Computed values

| Crystal | Symmetry | Functional | Average volume per atom [Å3/atom] |
|---|---|---|---|
| Rb2MnF5 | P4/mmm, no. 123 | r2SCAN meta-GGA | 19 |
| LiZn2InS4 | I-42m, no. 121 | r2SCAN+rVV10 | 21 |